Formula & Symmetry & System & Functional & Remark & Result \\
\hline
monoclinic Zn$_4$SbB$_3$O$_{10}$ & Cm & +3% strain applied along the [100] axis & DFT (PBE) & - & strain energy 4.220 meV per atom; uniaxial tensile stress (negative in compression) 3.931 GPa \\
tetragonal Ag$_4$VO$_4$ & I-4 & (100)-plane biaxial strain: +1%, cell clamped out of plane & DFT (PBEsol) & - & strain energy 1.433 meV per atom; average in-plane stress (σ$_{xx}$ + σ$_{yy}$)/2 (tensile > 0) 1.892 GPa \\
rhombohedral GaAlPSb & R3m & -2.25% equibiaxial strain in (0001) & MACE-MPA-0 (machine-learned potential) & - & strain energy 10.14 meV per atom; average in-plane stress (σ$_{xx}$ + σ$_{yy}$)/2 (tensile > 0) -2.934 GPa \\
hexagonal Ir$_2$GaSb & P-6m2 & under +1.5% shear between [11-20] and [1-100] & PET-MAD-S 1.6 (machine-learned potential) & - & strain energy 0.179 meV per atom; shear component of the stress tensor 0.269 GPa \\
WMoS2Se2 & P-6m2 & -2% uniaxial strain along [1-100] & PET-OMat-S+D3(BJ) (machine-learned potential) & - & strain energy 4.568 meV per atom; uniaxial tensile stress (negative in compression) -3.973 GPa \\
orthorhombic Pd$_5$PtGe$_3$ & Amm2 & +3% equibiaxial strain in (001) & PET-OMAD-S (machine-learned potential) & - & strain energy 11.36 meV per atom; average in-plane stress (σ$_{xx}$ + σ$_{yy}$)/2 (tensile > 0) 3.924 GPa \\
rhombohedral ReCl$_6$ & R-3 & -3% [0001] uniaxial strain, lateral dimensions fixed & DFT-LDA & doubtful & strain energy 4.059 meV per atom; uniaxial tensile stress (negative in compression) -2.239 GPa \\
orthorhombic LaNiGa$_2$ & Cmmm & (001)-plane biaxial strain: +2.25%, cell clamped out of plane & MACE-MPA-0 (machine-learned potential) & - & strain energy 11.92 meV per atom; average in-plane stress (σ$_{xx}$ + σ$_{yy}$)/2 (tensile > 0) 4.008 GPa \\
tetragonal Mg$_2$CdZnO$_4$ & P4/mmm & -1.5% equibiaxial strain in (001) & SevenNet-l3i5 (machine-learned potential) & - & strain energy 4.017 meV per atom; average in-plane stress (σ$_{xx}$ + σ$_{yy}$)/2 (tensile > 0) -4.028 GPa \\
orthorhombic Ca$_2$SnO$_4$ & Pbam & -0.5% strain applied along the [001] axis & PBE+D3 & - & strain energy 0.212 meV per atom; uniaxial tensile stress (negative in compression) -1.025 GPa \\
HfPtS2Se2 & P2/m & +2.25% shear strain between [001] and [010] & MACE-MPA-0+D3(BJ) (machine-learned potential) & - & strain energy 0.829 meV per atom; shear component of the stress tensor 0.546 GPa \\
trigonal CdHgTe$_2$ & P3m1 & under +3.6% shear between [11-20] and [1-100] & DFT (PBE) & - & strain energy 1.619 meV per atom; shear component of the stress tensor 0.416 GPa \\
orthorhombic SnSi$_{11}$ & C222 & +1.6% equibiaxial strain in (001) & DFT (PBEsol) & doubtful & strain energy 5.574 meV per atom \\
trigonal SnBi$_2$Sb$_2$Te$_7$ & P3m1 & (0001)-plane biaxial strain: +2.4%, cell clamped out of plane & rev-vdW-DF2 & - & strain energy 10.31 meV per atom; average in-plane stress (σ$_{xx}$ + σ$_{yy}$)/2 (tensile > 0) 1.961 GPa \\
trigonal NbMoCN & P3m1 & +3% [1-100] uniaxial strain, lateral dimensions fixed & SevenNet-l3i5 (machine-learned potential) & - & strain energy 11.41 meV per atom; uniaxial tensile stress (negative in compression) 10.36 GPa \\
rhombohedral BiSbS$_3$ & R3m & +3% strain applied along the [1-100] axis & vdW-DF-cx & - & strain energy 4.882 meV per atom; uniaxial tensile stress (negative in compression) 2.119 GPa \\